First-principles data

MoAs (P-6m2), -2% uniaxial strain along [0001] | GGA-PBEsol | phonon-limited in-plane resistivity ρab at 300 K: 14.57 μΩ cm | phonon-induced electrical resistivity in the c direction at 300 K: 10.62 μΩ cm | λep: 0.245 | electronic MFP λe (T = 300 K): 9.477 nm
trigonal Al2GaBP4 (P3m1, #156) | r²SCAN | lattice parameter along the a axis: 3.699 angstrom | cell length c: 12.35 angstrom | D_calc: 2.932 g/cm³ | avg. NN distance rNN: 2.219 angstrom